DFT results

formula & symmetry & theory & energy of formation [eV per atom] \\
\hline
orthorhombic AsBaNi & Pnma & r2SCAN+rVV10 & -0.84 \\
SnNbSe2 & P-6m2 & r²SCAN & -0.76 \\
tetragonal InMg₃ & I4/mmm & r²SCAN & -0.10 \\
rhombohedral AlCaCuPd & R3m & r²SCAN & -0.54 \\
Rb7O2I3 & Cmmm & r2SCAN+rVV10 & -1.45 \\
Rb4SnS4 & P-43n & r2SCAN+rVV10 & -1.25 \\
orthorhombic AgBr₃Cs₄ & Cmmm & r2SCAN+rVV10 & -1.45 \\
triclinic F₅O₇V₆ & P1 & r2SCAN+U & -2.76 \\
monoclinic Ag₂F₇Zr & C2/c & r²SCAN & -2.66 \\
monoclinic LiS₃SbSr & P2₁/c & r²SCAN & -1.36 \\
TiTe & P4/nmm & r2SCAN+rVV10 & -0.79 \\
PdCu7Zn4 & P-1 & r²SCAN & -0.12 \\
orthorhombic AgAl₅Sc₆ & Cmmm & r²SCAN & -0.43 \\
monoclinic Ba₂GePt₂ & C2/c & r²SCAN & -0.83 \\
CaCu3Cr2Sb2O12 & Pn-3 & r2SCAN+U & -1.81 \\
monoclinic Bi₂GePd₈ & C2/m & r²SCAN & -0.28 \\